First-principles data

At the DFT-HSE06 level, a Cl dopant on a C site next to a F interstitial defect (Cl_C–F_i) in 4H-silicon carbide (most stable configuration of each charge state) (remark: not checked against measurements) shows a relaxation volume in charge state 0 of 19.7 Å3, a rate of change of formation energy with (001) in-plane biaxial tensile strain at charge 0 of -514 meV/%, a minimum ∂E_form/∂ε over orientations, uniaxial tension along [100] with lateral relaxation, charge state 0 of -238 meV/% and a highest slope of formation energy vs. tensile strain among defect orientations, uniaxial stress along [100], charge 0 of -168 meV/%.
At the DFT-r2SCAN level, N on C's site next to a vacancy of C in C (space group Fd-3m) (in its lowest form at each charge) shows a relaxation volume in charge state 0 of 0.1 Å3, a (dE_f/dε_∥)_min over orientations, (001) biaxial strain, tension positive, q = 0 of -51 meV/%, an upper bound over defect orientations of the formation energy change per unit tensile biaxial strain in the (001) plane, defect charge 0 of 14 meV/%, a minimum ∂E_form/∂ε over orientations, uniaxial tension along [110] with lateral relaxation, charge state 0 of -45 meV/% and a highest slope of formation energy vs. tensile strain among defect orientations, uniaxial stress along [110], charge 0 of 56 meV/%.
According to DFT-r2SCAN, interstitial Ga in theta-Al2O3 (space group C2/m) (in the lowest form on its migration path) (remark: a rival form or path lies close; not checked against measurements) has a relaxation volume ΔV_rel of the +1 charge state, Fermi energy at the valence band edge of 21.9 Å3 and a relaxation volume in charge state +1 with the Fermi level at the conduction band minimum of 29.1 Å3.
At the DD-r2SCAN level, a Li dopant on an Al site next to an O dopant on a N site (Li_Al–O_N) in aluminum nitride (AlN) (most stable configuration of each charge state) (remark: the spin is unsure; not checked against measurements) shows a relaxation volume ΔV_rel of the +1 charge state, Fermi energy at the valence band edge of 2.8 Å3, a relaxation volume in charge state +1 with the Fermi level at the conduction band minimum of 9.9 Å3, a strain derivative of the defect formation energy, dE_f/dε, for biaxial tension in the (001) plane, q = +1, EF at the VBM of 20 meV/%, a dE_f/dε for uniaxial stress ∥ [100] (ε > 0 in tension, q = +1, EF = E_VBM, min. over orientations) of -6 meV/% and a formation energy change per unit tensile strain under [100] uniaxial stress, highest value over orientations, q = +1, EF at the valence band maximum of 33 meV/%.
At the DFT-r2SCAN level, a P interstitial defect (P_i) in baddeleyite-type hafnium oxide (ground-state configuration along the migration path) (remark: not checked against measurements) shows a relaxation volume ΔV_rel of the -1 charge state, Fermi energy at the valence band edge of 9.1 Å3 and a relaxation volume in charge state -1 with the Fermi level at the conduction band minimum of 8.2 Å3.
At the DD-r2SCAN level, Sn on Zr's site in monoclinic ZrO2 (space group P21/c) (in its lowest form at each charge) (remark: not checked against measurements) shows a relaxation volume in charge state 0 of -0.4 Å3, a rate of change of formation energy with (001) in-plane biaxial tensile strain at charge 0 of 49 meV/% and a dE_f/dε (uniaxial stress ∥ [100], tensile ε > 0, q = 0) of 4 meV/%.
According to DFT-r2SCAN, In on Si's site in diamond cubic Si (space group Fd-3m) (in its lowest form at each charge) has a relaxation volume in charge state 0 of 11.8 Å3, a rate of change of formation energy with (001) in-plane biaxial tensile strain at charge 0 of -90 meV/%, a minimum ∂E_form/∂ε over orientations, uniaxial tension along [110] with lateral relaxation, charge state 0 of -69 meV/% and a highest slope of formation energy vs. tensile strain among defect orientations, uniaxial stress along [110], charge 0 of -16 meV/%.
At the DFT-HSE06 level, Sb on Ga's site in wurtzite GaN (space group P63mc) (in its lowest form at each charge) (remark: not checked against measurements) shows a relaxation volume in charge state 0 of 11.3 Å3, a rate of change of formation energy with (001) in-plane biaxial tensile strain at charge 0 of -127 meV/% and a dE_f/dε (uniaxial stress ∥ [100], tensile ε > 0, q = 0) of -43 meV/%.
According to DD-r2SCAN, a Ga-on-Zn antisite next to an In-site vacancy (Ga_Zn–V_In) in IGZO (InGaZnO4) (space group P2/m, No. 10) (chemically ordered cations, lowest-energy relaxed structure in each charge state) (remark: not checked against measurements) has a relaxation volume ΔV_rel of the -2 charge state, Fermi energy at the valence band edge of -1.1 Å3, a relaxation volume in charge state -2 with the Fermi level at the conduction band minimum of -8.5 Å3, a strain derivative of the defect formation energy, dE_f/dε, for biaxial tension in the (001) plane, q = -2, EF at the VBM of 33 meV/% and a dE_f/dε (uniaxial stress ∥ [100], tensile ε > 0, q = -2, EF = E_VBM) of 31 meV/%.
According to DD-r2SCAN, Li on Ga's site next to a vacancy of O in β-Ga2O3 (space group C2/m) (in its lowest form at each charge) (remark: not checked against measurements) has a relaxation volume ΔV_rel of the +2 charge state, Fermi energy at the valence band edge of 4.7 Å3 and a relaxation volume in charge state +2 with the Fermi level at the conduction band minimum of 19.1 Å3.
At the DFT-r2SCAN level, W on Ni's site in Ni2Si (space group Pnma) (the 4c Ni site whose nearest neighbor is Si at 2.32 Å) shows an Ω_rel (supercell size: 192 sites) of 8.1 Å3, a distance from the point-defect atom to the closest silicon atom of 2.45 Å, a Δr(W), displacement of the defect atom from the site centre of 0.09 Å and a QTAIM charge of the W defect atom of 0.45 e.
At the DFT-r2SCAN level, a Si-site vacancy (V_Si) in titanium disilicide (TiSi2) (space group Cmcm, No. 63) (4-fold Wyckoff position with m2m site symmetry, lowest form of this kind found) shows an Ω_rel (supercell size: 108 sites) of -3.2 Å3.
According to DFT-PBEsol, Ge on a lattice site (Ge_W) in tungsten (W) (remark: this method missed its lab check) has a relaxation volume ΔV_rel of -1.4 Å3, a dE_f/dε for biaxial strain in the (110) plane, tension positive of 33 meV/% and a dE_f/dε (uniaxial stress ∥ [100], tensile ε > 0) of 12 meV/%.